Calculated properties

formula & functional & highest Gamma-point phonon wavenumber of the calculated cell [cm⁻¹] \\
\hline
lithium niobate-type magnesium titanate & DFT-PBEsol & 780.4 \\